DFT results

## an interstitial O2 molecule in amorphous In-Ga-Zn oxide (In:Ga:Zn = 2:3:1), at a site beside a void where it rests at charge 0 as a triplet O2 molecule, with O bonded to In at 2.53 Å, and O bonded to no metal
HISS results
remark: a learned potential made the glass; not checked against measurements, and a related check on crystals missed; one site in one model
effective electron correlation energy (U): 0.57 eV